First-principles data

PBEsol predicts that a neutral vacant Nb site (Va(Nb)) in Li2TaNbO6 (R3) (supercell of 40 atoms) has a total spin moment per cell of 5 Bohr magnetons and a maximum spin magnetic moment on a single atom of 0.847 Bohr magnetons. PBEsol gives a (110)-oriented surface of Cs2BrI (P4/mmm) (6.2 Å thin film) a surface formation energy of 0.13 J m⁻². rSCAN predicts that Ta2TiGe2Si4 (C222) has a D(E) averaged from about 0.4 eV below to about 0.4 eV above EF of 0.267 states/eV per atom. As measured, SiO2 (amorphous) has an ionisation energy of 9.4 eV. PW91 predicts that a (001)-oriented surface of stishovite (SiO2) (P42/mnm) (6.7 Å thin film) has an E_vac − E_VBM of 6.99 eV. SevenNet-0 (machine-learned potential) gives a (110)-oriented surface of MnCoPdNi (Pmm2) (4.3 Å thin film) a surface formation energy of 1.18 J m⁻². PBEsol predicts that a slab cut parallel to the (110) plane of BN (≈8-Å-thick layer) has an E_vac − E_VBM of 6.63 eV. r2SCAN gives TiNbInC (P-6m2) (remark: doubtful: it includes the strain energy of another functional's geometry) a ΔHf of -0.71 eV per atom. PET-OMAD-S (machine-learned potential) predicts that SrCa3Zn2W2O12 (P1) has a B0 of 147 GPa. PBEsol gives a (11-20)-oriented surface of In2BAs3 (P3m1) (8.0 Å thin film) a mean nearest-neighbour (NN) spacing of 2.333 angstrom, a separation of the film's two opposite outermost atomic planes of 7.125 angstrom and a shortest interatomic distance d_min of 2.033 angstrom. PET-MAD-S 1.6 (machine-learned potential) predicts that a Hf atom occupying a Nb lattice site (Hf(Nb)) in NbMoN2 (P63/mmc) (substituted fraction x = 1/8) has a substitutional energy of -0.87 eV. PBEsol gives V substituting for Nb in TaNbC (P3m1) (11.1% V) a lattice parameter a of 3.091 angstrom, a length of lattice vector c of 4.914 angstrom, an avg. dopant–NN distance (3 neighbors) of 2.092 angstrom and a per-atom volume change ΔV/V0 of -1.198 %. PBEsol predicts that the (010) surface of Al4AsSb3 (Cm) (6.4 Å film) (remark: doubtful) has a work function Φ of 5.02 eV.